Simulation summary

compound & symmetry & system & method & result \\
\hline
LaCa & R-3m & - & PBEsol & density of states N(E) averaged over approximately E_F ± 0.2 eV 1.737 states/eV per atom; avg. Fermi velocity v_F 2.666 10⁵ m/s; direction-averaged ω_p 3.657 eV; Drude plasma frequency for light polarized in the basal plane 3.813 eV; intraband plasma frequency ω_p (E ∥ c) 3.322 eV; ρ × λ (directional average) 12.12 10⁻¹⁶ Ω m² \\
Nb3 Pd2 & I4/mmm, tetragonal & -1.5% equibiaxial strain in (001) & TPSS & density of states N(E) averaged over approximately E_F ± 0.2 eV 0.717 states/eV per atom \\
Hf3Se2 & I4/mmm & - & LDA & density of states N(E) averaged over approximately E_F ± 0.2 eV 0.356 states/eV per atom \\
ScZn3 & Pm-3m & - & r²SCAN & density of states N(E) averaged over approximately E_F ± 0.2 eV 0.761 states/eV per atom; avg. Fermi velocity v_F 5.199 10⁵ m/s; direction-averaged ω_p 6.789 eV; ρ × λ (directional average) 7.060 10⁻¹⁶ Ω m² \\
W3Si4 & I4/mmm & - & rSCAN & density of states N(E) averaged over approximately E_F ± 0.2 eV 0.176 states/eV per atom \\
La1 Pt4 Zn2 & I4/mmm, tetragonal & - & rMS-RPBEl & density of states N(E) averaged over approximately E_F ± 0.2 eV 0.516 states/eV per atom \\
Pt1 Ta1 & Pmma, orthorhombic & - & LDA & density of states N(E) averaged over approximately E_F ± 0.2 eV 0.817 states/eV per atom; avg. Fermi velocity v_F 3.937 10⁵ m/s \\
Hf1 Ru2 Sb2 Zr1 & P-4m2, tetragonal & -1.2% uniaxial deformation along [110] & optB88-vdW & density of states N(E) averaged over approximately E_F ± 0.2 eV 1.358 states/eV per atom; strain-induced change in total energy 1.328 meV atom⁻¹; axial stress under uniaxial loading (tensile positive) -1.728 GPa \\